DFT results

- polycrystalline L12 Al3Sc interconnect line with no liner, trench twice as deep as wide, 295 K, diffuse walls, grains as long as the conductor is wide: r²SCAN + a Boltzmann-Landauer line model (remark: not checked against measurements; some of the line model's inputs missed their lab checks; the comparison may favor copper; the grain boundaries' resistance may depend on the cell) resistance relative to Cu (1 nm liner) for a 10 nm wide trench 2.71, resistance relative to Cu (1 nm liner) for a 20 nm wide trench 3.34, resistance relative to Cu (1 nm liner) for a 50 nm wide trench 3.69
- polycrystalline C54 TiSi2 interconnect line with a 1 nm nonconducting liner, trench twice as deep as wide, 295 K, diffuse walls, grains as long as the conductor is wide: r²SCAN + a Boltzmann-Landauer line model (remark: not checked against measurements; some of the line model's inputs missed their lab checks; the comparison may favor copper) resistance relative to Cu (1 nm liner) for a 10 nm wide trench 4.95, resistance relative to Cu (1 nm liner) for a 20 nm wide trench 5.17, resistance relative to Cu (1 nm liner) for a 50 nm wide trench 5.69
- polycrystalline CsCl-type IrAl interconnect line with no liner, trench twice as deep as wide, 295 K, diffuse walls, grains as long as the conductor is wide: r²SCAN + a Boltzmann-Landauer line model (remark: not checked against measurements; some of the line model's inputs missed their lab checks; the comparison may favor copper; the functionals differ widely on the bulk resistivity; the grain boundaries' resistance may not be converged) resistance relative to Cu (1 nm liner) for a 10 nm wide trench 8.51, resistance relative to Cu (1 nm liner) for a 20 nm wide trench 9.37, resistance relative to Cu (1 nm liner) for a 50 nm wide trench 7.91